First-principles data

La2BAlO6 (space group P4/mmm) by PBEsol → theoretical density 6.836 g/cm3, nearest-neighbor distance averaged over all atoms 1.912 Å, unit cell dimension a 3.761 Å, length of lattice vector c 7.066 Å, ⟨d⟩ from the B site to its 6 NNs 1.775 Å
CdMgGe2O6 (space group Pmn21, no. 31), with the lattice vectors of MgCdSn2O6 by PBEsol → hole effective mass m_h* harmonically averaged over directions 1.696 m_e
SnZnO2 (space group Pmm2, no. 25) by LDA → theoretical direct band gap 1.313 eV
HfVSSe3 (space group P3m1, no. 156), treated as non-magnetic by PBE+D3(BJ) → unit cell dimension a 3.487 Å, length of lattice vector c 11.81 Å, theoretical density 6.656 g/cm3, nearest-neighbor distance averaged over all atoms 2.530 Å
Ni7Al2Ga2 (space group P-6m2), on the lattice of Ni7Al2Si2 by PBE → nearest-neighbor distance averaged over all atoms 2.354 Å, ⟨d⟩ from the Ga site to its 10 NNs 2.502 Å
Co2PI (space group P-6m2), at 10 GPa by PBE → mean atomic volume 15 Å³/atom
Sn4PbTe5 (space group I4/mmm, no. 139) by LDA (remark: doubtful: so small a gap may close between the k-points) → theoretical band gap E_g 0.0 eV
rocksalt ScN (space group Fm-3m, no. 225) by LDA → electronic density of states near the Fermi level (within about 0.2 eV) 0.035 states/eV per atom, Voigt–Reuss–Hill shear modulus 172.2 GPa, isotropic Young's modulus in the Voigt–Reuss–Hill (VRH) scheme 409.9 GPa, stiffness matrix element C11 446.1 GPa, stiffness matrix element C12 108.0 GPa, stiffness matrix element C44 174.3 GPa
CsCl-type AlRu, uniaxial [001] strain of -0.8% by PBE → min. optical phonon freq. at Γ (imag. as negative) 308.5 cm⁻¹
Sn2Si3C5 (space group P3m1) by HSE06 → theoretical band gap E_g 1.8 eV
AgMn (space group Pm-3m, no. 221) by LDA (remark: not the ground state) → mean atomic volume 15 Å³/atom
Al3NiCoAg (space group P3m1, no. 156) by PBE → electronic density of states near the Fermi level (within about 0.2 eV) 0.453 states/eV per atom